rhombohedral CdCl2 in R-3m, rhombohedral, +2% uniaxial strain along [11-20], other dimensions held | PBE+D3(BJ) | energy relative to the unstrained cell: 1.092 meV/atom | uniaxial stress, positive in tension: 1.025 GPa
Zr3TiO8 in P-4m2, at 5 GPa | revPBE | computed smallest direct gap: 2.323 eV
Mo4Se7Te in Cm | PET-OMat-S+D3(BJ) (machine-learned potential) | bulk modulus: 54 GPa
Hg2BeSeTe2 in I-4m2 | SevenNet-l3i5 (machine-learned potential) | formation energy: -0.23 eV per atom